Compound, Space group, Case, Functional, Result
Cr5Li13O18, "Fdd2, no. 43", "metal: Li, role: cathode, start: crystal", r²SCAN+U+rVV10, capacity for Li down to 1.5 V 336 mAh/g; change of volume with Li down to 1.5 V 24 %
O5PbSiZr, "C2/c, no. 15", -, r²SCAN+rVV10, energy of formation -2.89 eV per atom
KOH·5H2O, "P1, no. 1", -, r²SCAN+rVV10, energy of formation -1.14 eV per atom
Br7KPd3, "R3, no. 146", "gap: HSE06, wavelength: 589, thickness: 500", r²SCAN+rVV10 with independent particles and HSE06's gap, electronic permittivity by independent particles 6.39